Computed values

At the DFT (PBEsol) level, orthorhombic Cs4Pb2Cl4I3Br (space group No. 38) shows a hole eff. mass (directional harmonic avg.) of 0.419 m_0 and a mixing enthalpy with respect to I4/mmm Cs2PbCl2Br2 and I4/mmm Cs2PbCl2I2 of 1.493 meV per atom.